DFT results

Q: What does rVV10 give for a sheet of In4Se3S (Pm) (1 layer)?
A: The cleavage energy is 0.3 J/m².

Task: estimate the mTASK result for an Al-for-W substitution in 2H-WS2 (25% Al) (remark: doubtful).
Answer: computed widest gap near the Fermi level 0.489 eV
In experiments on undoped WS2 (2H, P63/mmc), the band gap is 1.4 eV (bulk, indirect).

Q: What does r2SCAN give for the (11-20) surface of Pt2SnBi (P-6m2) (4.2 Å film)?
A: The mean distance to the nearest neighbour is 2.702 Å, the distance between the film's outermost nuclei is 2.861 Å and the shortest distance between two atoms is 2.695 Å.

Task: estimate the r2SCAN result for a Ga-for-Cu substitution in AuCu2Zn (Pmmm, orthorhombic) (1 in 16).
Answer: substitution energy 0.0 eV

Task: estimate the PBEsol result for a slab cut parallel to the (10-10) plane of La3CoAl3Si2 (about 12 Å thick (on the ordered crystal's own axes), with Y for the outermost La).
Answer: work function 3.3 eV

Task: estimate the r2SCAN result for Si4C3Ge (Pmn2_1, orthorhombic).
Answer: density of states within about 0.4 eV of the Fermi level 0.114 states/eV per atom

Task: estimate the r2SCAN result for MgCd6HgTe8 (P1, triclinic).
Answer: lattice constant a 4.635 Å, lattice constant b 8.019 Å and lattice constant c 16.03 Å

Q: What does PBEsol give for the (111) surface of Y6Al2N (Fm-3m) (5.5 Å film)?
A: The work function is 3.7 eV.